Within r²SCAN + Landauer transport, bcc Mo Σ33 (33.6°) asymmetric grain boundary (-2 -13 5)/(-3 -3 2) with an O interstitial (MLIP stability rank 47/90 (rank 1 most stable), solute coverage 0.72 atoms/nm²) (remark: this method missed its lab check on pure metals' clean boundaries) is found to have a specific resistance added to the clean boundary's of 0.049 fΩ m², a specific resistance of 0.887 fΩ m², a mean electron reflection probability (incident from the (-2 -13 5) grain) of 52.2 %, a mean electron reflection probability (incident from the (-3 -3 2) grain) of 51.5 % and a Landauer conductance per area of 0.5846 ×10¹⁵ S/m².